DFT results

With DFT-r2SCAN, we obtain for chlorine substituting for copper at the coincidence interface between Al-terminated θ-CuAl2(001) and Ta-terminated WC-type TaN(0001) (substituting on the most open Cu site, one solute atom per 1.08 nm², matched at 3:15 surface cells, rotated by 15°, TaN strained by 0.1% and -3.7%) (remark: not checked against measurements; an idealized interface, with no sites tried inside the TaN; the solute relaxes over 1 Å off that site) a segregation energy from its most stable form, off the lattice sites beside an empty Cu site, in bulk CuAl2 (negative if bound) of -1.67 eV.